TiN(111) slab capped by a complete O plane in place of the next N plane, with one O–H bond per three capping O atoms, Ti atom (in Cl3Ti; bonded to 3 Cl, and to 3 O of the surface) of the adsorbed product of the step O-H* + TiCl4 → O-TiCl3* + HCl, adsorption density 1.08 nm⁻² | PBEsol ΔSCF on r2SCAN+rVV10 geometries (remark: its lab check passed, but had no case like this; an idealized termination; the product may have lower forms; less sure for a transition metal in a compound) | ΔBE(Ti 2p3/2) vs. the substrate peak: 1.23 eV
bare (001) surface of C54-TiSi2, surface Ti atom (bonded to 8 Si, and to N of the adsorbate; 0.1 Å above the adsorbate-free surface's top heavy atom; one of 2 alike) beside reacted TiCp(NMe2)3 (split into C6H18N3Ti (on Si and Ti) and C5H5 (on Ti)), adsorption density 0.64 nm⁻² | PBEsol ΔSCF on r2SCAN+rVV10 geometries (remark: its lab check passed, but had no case like this; the thin slab distorts; the surface is metastable, as it has a lower form; other products may be lower) | ΔBE(Ti 2p3/2) vs. the substrate peak: 0.68 eV